With PBEsol ΔSCF on r2SCAN+rVV10 geometries, we obtain for an N atom (bonded to 2 C and Ta, and to Si of the surface; N-C 1.48 Å, N-Ta 2.47 Å, N-surface Si 1.89 Å) of intact adsorbed Ta(NMe2)5 on clean (100) surface of silicon with p(2×2) ordering of buckled dimers (surface coverage 0.85 nm⁻²) (remark: not checked against measurements; partly dissociated, with a bond stretched by over 18%; at best metastable, as a reacted form is lower) a core-level N 1s binding-energy shift relative to N bonded to 2 C and Ta in gaseous Ta(NMe2)5, a mean over 5 such atoms of 1.64 eV.